First-principles data

single Fe atom on suspended single-layer 1H-TaS2 with one V_S in the top face, initial adsorption site, atom arriving from below
functional: rev-vdW-DF2
remark: the spin state depends on the k-mesh
site-projected moment of Fe (Hirshfeld scheme): 2.14 Bohr magnetons
total magnetization: 2.56 Bohr magnetons

Pca2₁ HfO2 with an uncompensated oxygen-vacancy concentration of 3.12% of the O sublattice, Hf32O62 cell at zero stress, coherent polarization reversal in which polar layers become spacers and vice versa
functional: GGA-PBEsol
remark: not checked against measurements; another path to the same state is lower
barrier height for polarization switching: 111.4 meV per formula unit